Computed values

crystal; symmetry; system; functional; remark; result
the reaction Mo((CH3)3CN)2(N(CH3)2)2* → Mo((CH3)3CN)2(CH3NCH2)(N(CH3)2)* + H* on Si-terminated tetragonal MoSi2(112) precovered with 4.8 Cl per nm²; -; 1.65 nm² cell; optB88-vdW//rev-vdW-DF2; "the same calculation in rev-vdW-DF2 missed its lab check on clean surfaces' barriers; the surface itself rearranges; the layer rearranges into a higher form than its reference, and a lower one may exist; any barrier to entering the layer is left out"; TS energy vs. gas-phase reactant -0.37 eV
amorphous oxide with a metal composition of In:Ga:Zn = 1:1:2; -; "In atom (bonded to 5 O; 3.20 Å from the defect) at interstitial H (charge -1; as a hydroxyl; nearest metals Zn at 2.5 Å, Zn at 2.6 Å, Ga at 2.7 Å, In at 2.9 Å and Zn at 3.0 Å)"; HSE06 on r2SCAN geometries; "such values missed their lab check, which had only other elements; a learned potential made the glass; metals trap two of the electrons, and in HSE06 such forms are almost never as stable as charge +1; includes a lasting rearrangement of the glass"; ¹¹⁵In NQCC (C_Q) 214 MHz
reaction Al(CH3)2Cl* + NiCl2* → Al(CH3)2Cl2* + NiCl* on the Al-terminated Ni2Al3(10-11) surface; -; -; r2SCAN+rVV10//rev-vdW-DF2; "the same calculation in rev-vdW-DF2 missed its lab check; a lower path, on which other bonds change too, may exist"; barrier height from the separately adsorbed reactants 1.02 eV
interfacial Mg at coincident Cu(111)/w-AlN(000-1) (N-terminated); -; areal solute density 1/0.72 nm⁻², commensurate 13:9 surface cells, θ = 13.9°, ε(AlN) = -2.2%, -2.2%; r²SCAN; "not checked against measurements; an idealized interface, with no sites tried inside the AlN; the cell's two interfaces act on each other across the thin layer; the fracture surfaces are metastable; the conductor would break within itself first; includes a transfer of charge that parted faces wouldn't have"; solute segregation energy to the free AlN fracture surface relative to a substitutional site in bulk Cu (negative if bound) -4.13 eV
alpha-Al2O3; R-3c; Si on Al's site next to interstitial H, net spin 1 μB at charge -1 and 0 μB at charge -2, in a metastable form at charge -1; HSE; it has rearranged away from the named sites; "configuration coordinate displacement ΔQ for the -1/-2 transition 2.13 amu^½ Å; ΔR_max between charge states -1 and -2 0.28 Å"
gas-phase electron-impact dissociative ionization e + Ta(SiH3)Cl4 → TaCl4⁺ + SiH3 + 2e; -; -; CCSD(T)//ωB97X-D3(BJ); not checked against measurements; thermodynamic threshold (T = 0 K) 9.05 eV
C2H4 adsorbed on germanium (100)-(2×1) terminated with one Cl per dimer atom; -; 0.78 intact molecules per nm²; RPBE-D3//r2SCAN+rVV10; "not checked against measurements; at best metastable, as a reacted form is lower in r2SCAN+rVV10"; E_ads (negative for stable adsorption) -0.17 eV
gas-phase dissociative electron attachment e⁻ + LaCl3(NMe3) → LaCl3⁻ + NMe3; -; -; r2SCAN-D4//ωB97X-D3(BJ); not checked against measurements; thermodynamic threshold (T = 0 K) -0.06 eV
zinc-blende GeSi; F-43m; cobalt incorporated on the silicon sublattice, an ordered alloy, charge 0, spin 1/2, about C3v symmetry, nucleus: Si with 4 Ge at 2.40 to 2.41 Å, 3.89 Å from the atom with the most spin, mean of 6 alike; HSE; "may be spin-contaminated; the isotropic part lacks core polarization"; "A_iso(²⁹Si) -3.18 MHz; ²⁹Si anisotropic HFCC A_aniso (A∥ = A_iso + 2A_aniso) 3.29 MHz"
Si(001)-(2×1):H surface with SB steps of the rebonded type, bare only at the reaction site; -; reaction SbH3(g) → SbH2* + H* (dissociative adsorption) at the two atoms of the upper terrace's last dimer (bare Si and bare Si), cell cross-section 4.73 nm² parallel to the surface; transition-state theory on RPBE//r2SCAN+rVV10; "r2SCAN+rVV10 missed its lab check on barriers; a barrierless path may exist; a lower path may exist"; "common logarithm of the barrier-crossing frequency per free site, in s⁻¹, from the gas at 1 Torr and 400 °C 0.8; common logarithm of the barrier-crossing frequency per free site, in s⁻¹, from the gas at 1 Torr and 600 °C 1.3; common logarithm of the barrier-crossing frequency per free site, in s⁻¹, from the gas at 1 Torr and 800 °C 1.6; common logarithm of the barrier-crossing frequency per free site, in s⁻¹, from the gas at 1 Torr and 1000 °C 1.8"
TiN(111), with a full layer of NH in the places of the next N; -; "O atom (in CO2; bonded to C; accepting 2 H bonds from N) of reacted CO2 (turned into CHNO2 (with NH from the slab, on Ti)), coverage 1.08 per nm²"; PBEsol ΔSCF on r2SCAN+rVV10 geometries; "its lab check passed, but had no case like this; an idealized termination; other products may be lower"; O 1s binding energy (referenced to the Fermi level, calibrated to one measured line) 530.97 eV
an extra V atom in amorphous TiN; -; relaxed from the largest voids, mean over sites; PBEsol on r2SCAN geometries; "the same calculation in r2SCAN missed its lab check; a learned potential made the glass; the electronic state varies in some hops; an estimate, as the glass settled further at some sites; single hops understate the barrier to diffusion"; E_sol at the TS of the minimum-barrier hop (vs. bulk V) 1.31 eV
SiC; P63mc; F on C's site at the Si core of the Frank partial of vacancy type, 4H polytype, Burgers vector 1/4[0001], line along ⟨11-20⟩, fault plane (0001), lowest core structure found, one defect per 12.3 Å of line; r²SCAN; this method missed its lab check in Si; "E_b to the dislocation (E_b > 0 attractive), E_F − E_VBM = 0.57 eV 2.39 eV; E_b to the dislocation (E_b > 0 attractive), E_F − E_VBM = 1.74 eV 3.30 eV"
monoclinic Ga2O3; -; lithium incorporated on the gallium sublattice paired with indium incorporated on the gallium sublattice, charge -1, spin 1/2, on the Ga site with 4 O at a mean 1.84 Å and the Ga site with 6 O at a mean 2.00 Å, about C1 symmetry, nucleus: Ga with 6 O at 1.84 to 2.12 Å, 4.21 Å from the atom with the most spin; HSE; -; "⁶⁹Ga quadrupolar coupling constant C_Q -25.2 MHz; electric field gradient asymmetry parameter 0.63; spin density integrated over the atom's Voronoi cell 0.000 electrons"
wurtzite ZnS with Mg on 33.3% of the cation sites; -; stress-free, one quasi-random Zn32Mg16S48 cell, single domain; r²SCAN; not checked against measurements; "elastic tensor component C11 112 GPa; elastic tensor component C12 56 GPa; elastic tensor component C13 45 GPa; elastic tensor component C33 126 GPa; elastic tensor component C44 25 GPa"
Ge_Ga substituent at a Ga dangling-bond site with three N back-bonds near the Si3N4/polar-Al0.25Ga0.75N interfaces; -; interface 1: metal-face Al0.25Ga0.75N(0001)/Si3N4, 0.6 Å into Al0.25Ga0.75N; HSE; one site in one model; "net spin moment, q = +1 1 Bohr magnetons; Ge–N bond length, the shortest bond of the Ge atom, in charge state +1 1.892 Å; net atomic charge on the Ge atom from IAO population analysis, charge state +1 0.95 e; maximum on-site spin moment from Hirshfeld partitioning, on Ge, charge state +1 0.50 Bohr magnetons"